Compound; Space group; Case; Functional; Remark; Result
Ru2BaSrO6; P4/mmm, #123; -1.5% equibiaxial strain in (001); revPBE; -; "D(E) averaged from about 0.2 eV below to about 0.2 eV above E_F 0.494 states/eV per atom; spin polarisation in the vicinity of the Fermi level 2.26 %; largest on-site spin moment 0.883 μ_B"
Co3GeSi2; Cmmm, #65; (010) in-plane biaxial strain of +2%, no out-of-plane cell relaxation; GGA-PBEsol; -; "D(E) averaged from about 0.2 eV below to about 0.2 eV above E_F 0.858 states/eV per atom; spin polarisation in the vicinity of the Fermi level -52.90 %; largest on-site spin moment 0.613 μ_B; mean biaxial stress (tension positive) 7.763 GPa"
CuSn2CdO4; P4mm, #99; P = 1 GPa; r²SCAN; doubtful; D(E) averaged from about 0.2 eV below to about 0.2 eV above E_F 0.111 states/eV per atom
AgIrW2; Pmm2, #25; -; optB86b-vdW; -; "D(E) averaged from about 0.2 eV below to about 0.2 eV above E_F 0.661 states/eV per atom; Fermi velocity averaged over the Fermi surface 3.938 10⁵ m/s"
BiSnMn6; P-6m2, #187; -; DFT-LDA; -; "D(E) averaged from about 0.2 eV below to about 0.2 eV above E_F 1.010 states/eV per atom; spin polarisation in the vicinity of the Fermi level -3.45 %; largest on-site spin moment 2.123 μ_B"
Ni6TaGeSi; P-6; -; r²SCAN; -; D(E) averaged from about 0.2 eV below to about 0.2 eV above E_F 0.425 states/eV per atom
cubic antiperovskite MgCNi3; -; -2.4% equibiaxial strain in (001); SCAN; -; D(E) averaged from about 0.2 eV below to about 0.2 eV above E_F 0.807 states/eV per atom
BiTb2O2; I4/mmm, #139; +3% equibiaxial strain in (100); WC; -; "D(E) averaged from about 0.2 eV below to about 0.2 eV above E_F 2.335 states/eV per atom; spin polarisation in the vicinity of the Fermi level -94.52 %; largest on-site spin moment 5.827 μ_B"
SnSi3C2Ge2; Pm, #6; [001], [010] shear strain component = +2.4%; r²SCAN; doubtful: the k-mesh, or the interpolation on it, may be too coarse; D(E) averaged from about 0.2 eV below to about 0.2 eV above E_F 0.210 states/eV per atom
Ti2SiGe; Pmmm, #47; -; optB88-vdW; -; D(E) averaged from about 0.2 eV below to about 0.2 eV above E_F 0.621 states/eV per atom
MoP; P-6m2, #187; +1.6% uniaxial strain parallel to [0001]; r²SCAN; -; "D(E) averaged from about 0.2 eV below to about 0.2 eV above E_F 0.367 states/eV per atom; Fermi velocity averaged over the Fermi surface 6.474 10⁵ m/s; E_strained − E_unstrained 4.650 meV per atom; σ_uniaxial (tensile > 0) 6.405 GPa"
HgSbTe2; P-6m2, #187; -; PBE+rVV10L; doubtful; "D(E) averaged from about 0.2 eV below to about 0.2 eV above E_F 0.822 states/eV per atom; Fermi velocity averaged over the Fermi surface 3.184 10⁵ m/s"